First-principles data

Q: What does RPBE-D3//r²SCAN+rVV10 give for HfCp(NMe2)3 adsorbed on GaN(0001), with OH on three in four of the top Ga atoms and H2O on the rest (molecular adsorbate, areal density 0.95 nm⁻²) (remark: not checked against measurements; the slab has an unscreened polarization field; the surface is metastable, as it has a lower form)?
A: The adsorption energy, defined as E(adsorbate/surface) − E(surface) − E(free adsorbate) is -0.70 eV.

Q: What does r²SCAN+rVV10 give for a freestanding (100)-oriented antipolar Pbca HfO2 thin film with a thickness of 6 cation layers (indexed using lattice parameters 10.0, 5.2 and 5.0 Å, applied biaxial strain of -3%, nothing adsorbed) (remark: this method missed its lab check; it may have no barrier to the lower form; only metastable)?
A: The percent change in the distance between cation planes 1 and 2 with respect to the bulk (counting from the side with the higher vacuum level) is 12.7 %, the percent change in the distance between cation planes 2 and 3 with respect to the bulk (counting from the side with the higher vacuum level) is 0.9 %, the percent change in the distance between cation planes 3 and 4 with respect to the bulk (counting from the side with the higher vacuum level) is 0.1 %, the percent change in the distance between cation planes 4 and 5 with respect to the bulk (counting from the side with the higher vacuum level) is 0.0 % and the percent change in the distance between cation planes 5 and 6 with respect to the bulk (counting from the side with the higher vacuum level) is 10.7 %.

Task: estimate the LAK on r²SCAN geometries result for an O atom (bonded to 1 In and 2 Ga; 3.91 Å from the defect) at interstitial H (charge -1; as a hydroxyl; nearest metals Zn at 2.4 Å, Zn at 2.5 Å, In at 2.6 Å, Ga at 2.9 Å and Ga at 3.3 Å) in a-InGaZnO (In:Ga:Zn = 2:3:1) (remark: such values missed their lab check; a learned potential made the glass; metals trap two of the electrons, and in HSE06 such forms are almost never as stable as charge +1; includes a lasting rearrangement of the glass).
Answer: ¹⁷O quadrupole coupling constant (C_Q) 5.55 MHz

Q: What does transition-state theory on HSE06-D3(BJ)//r²SCAN+rVV10 give for the reaction SiH3Cl(g) → SiH3* + Cl* (dissociative adsorption) at two top atoms that face each other across a trough (bare Si and bare Si) on H-covered Si(110) surface, apart from the reacting sites (1.25 nm² surface cell) (remark: r2SCAN+rVV10 missed its lab check on barriers)?
A: The decadic logarithm of the rate per available site in 1/s, from the gas phase over the barrier, at 1 Torr and 400 °C is 1.5, the decadic logarithm of the rate per available site in 1/s, from the gas phase over the barrier, at 1 Torr and 600 °C is 1.9, the decadic logarithm of the rate per available site in 1/s, from the gas phase over the barrier, at 1 Torr and 800 °C is 2.1, the decadic logarithm of the rate per available site in 1/s, from the gas phase over the barrier, at 1 Torr and 1000 °C is 2.4, the log10(k/s⁻¹) from the adsorbed state at 400 °C is 8.7 and the log10(k/s⁻¹) from the adsorbed state at 600 °C is 9.5.

Task: estimate the r²SCAN+rVV10 result for the reaction H* + Br* → HBr(g) (recombinative desorption) at the two atoms of one dimer (Ge-H and Sn-Br) on otherwise H-saturated Ge(001)(2×1) (2.56 nm² surface cell) (remark: this method missed its lab check on barriers; no saddle was found).
Answer: activation energy Ea 2.17 eV

Q: What does ωB97X-D3(BJ) give for the gas-phase abstraction Ni(tmeda)Cl2 + O → Ni(CH3N(CH2)CH2CH2N(CH3)CH3)Cl2 + OH (tmeda: tetramethylethylenediamine) (remark: spin-contaminated)?
A: The Hirshfeld charge of Ni in the first product is 0.20 e.

Task: estimate the HISS result for the complex formed by a Ca dopant on an Al site and a N vacancy in wurtzite AlN [P63mc] (M_tot = 0 μ_B at q = 0, M_tot = 1 μ_B at q = -1) (remark: this method missed its lab check).
Answer: acceptor ionization energy (0/-) 5.18 eV and (0/-) defect level below the bottom of the conduction band 1.44 eV

Q: What does rev-vdW-DF2//r²SCAN+rVV10 give for the reaction SiH2Cl2 → SiH2Cl* + Cl* (dissociative adsorption) on clean Ta(110) (1.23 nm² surface cell) (remark: not checked against measurements; other bonds change too)?
A: The E_rxn (product vs. separated reactants) is -5.63 eV.

Task: estimate the r²SCAN+rVV10 result for an I atom (bonded to Si of the surface) of reacted SiH2I2 (split into H2ISi (on Ge) and I (on Si)) on Si0.5Ge0.5(100), with OH on each dimer's Si and H on its Ge, on alternate sides of the row (coverage 0.82 per nm²) (remark: one random arrangement of the alloy; other products may be lower).
Answer: r(I_ads–Si_surf) 2.49 angstrom and z coordinate relative to the highest non-hydrogen atom of the slab without adsorbate 0.5 angstrom

Q: What does HISS give for S on As's site near the interface of Al2O3 on As-terminated In0.5Ga0.5As(001) (4.0 Å into the In0.5Ga0.5As from interface 1, the upper As-terminated (001) face of In0.5Ga0.5As against Al2O3) (remark: one site in one model; shallow levels aren't counted)?
A: The stable charge state q for EF anywhere in the In0.5Ga0.5As band gap is 1 e.

Task: estimate the HSE06 ΔSCF on r²SCAN geometries result for a Ga atom (neighbours O at 1.86, 1.87, 1.87 and 1.92 Å; nearest metal Zn at 2.83 Å) in amorphous ternary oxide containing gallium and zinc in a mole ratio of 1 to 2 (melt-quench model no. 4, without defects) (remark: not checked against measurements; a learned potential made the glass).
Answer: ΔBE(Ga 2p) relative to the Ga mean in the defect-free film 0.48 eV

Q: What does r²SCAN ΔSCF give for the complex formed by substitutional In and substitutional Si in Ge-I (at the measured lattice, charge -1, atom: Si with 3 Ge at 2.39 Å and 1 In at 2.52 Å, part of the defect) (remark: such values missed their lab check; one k-point can split like atoms by about 0.3 eV; the frozen core may make Si's shifts 10 to 20% too large)?
A: The Si 2p BE shift referenced to the silicon-on-germanium defect with charge 0 is -0.69 eV, the initial-state Si 2p binding-energy shift with respect to the Si_Ge defect with charge 0 is -0.68 eV and the final-state contribution to the Si 2p core-level shift relative to Si on the Ge site in charge state 0 is -0.01 eV.

Task: estimate the r²SCAN on HSE06 geometries result for the complex formed by a Ge dopant on a Ga site and a N dopant on an O site in beta-Ga2O3 [C2/m] (charge +1, spin 1/2, on the Ga site with 4 O at a mean 1.84 Å and the O site with 3 Ga at a mean 1.87 Å, about C1 symmetry, nucleus: Ga with 4 O at 1.83 to 1.86 Å, 3.42 Å from the atom with the most spin) (remark: the isotropic part lacks core polarization; in a test radical the isotropic part was over 25% off the all-electron value).
Answer: isotropic hyperfine parameter a(⁶⁹Ga) -9.49 MHz and b(⁶⁹Ga) (axial hf term, A∥ = a + 2b) 0.44 MHz

Q: What does r²SCAN molecular dynamics give for the recoil ejection of AlCl from the surface of reconstructed a-Al2O3 surface with OH, further modified with 0.9 HCl per nm² (kick along the outward normal to the group fragment of 1 Al and 1 Cl as a whole, which has 4 Al-O bonds to the surface and whose Al lies 2.50 Å below the highest atom, 1.11 nm² cell at 0 K, one trajectory after a recoil of 20.39 eV) (remark: a learned potential made the glass)?
A: The largest displacement in the slab (as the fragment of 1 Al and 1 Cl comes clear) is 1.17 Å.

Q: What does DD-r²SCAN give for a Zr dopant on a Mg site in B1 MgO (M_tot = 0 μ_B at q = +2, M_tot = 1 μ_B at q = +1) (remark: such values missed their lab check)?
A: The energy released on relaxing charge state +2 from the equilibrium geometry of charge state +1 to its own is 1.35 eV, the S (q = +2, from the q = +1 geometry) is 16, the effective harmonic phonon energy of the q = +2 potential energy curve in the +2/+1 configuration coordinate diagram is 80 meV, the energy released on relaxing charge state +1 from the equilibrium geometry of charge state +2 to its own is 1.37 eV, the S (q = +1, from the q = +2 geometry) is 17 and the effective harmonic phonon energy of the q = +1 potential energy curve in the +2/+1 configuration coordinate diagram is 78 meV.

Q: What does transition-state theory on PBEsol give for a single Co adatom at a close-packed step of Pd(100) (remark: the same calculation in r2SCAN+rVV10 missed its lab check on barriers)?
A: The terrace site-to-site jump frequency per path at 25 °C is 3.1e-06 s⁻¹, the terrace site-to-site jump frequency per path at 100 °C is 0.014 s⁻¹, the terrace site-to-site jump frequency per path at 250 °C is 190 s⁻¹ and the terrace site-to-site jump frequency per path at 400 °C is 39000 s⁻¹.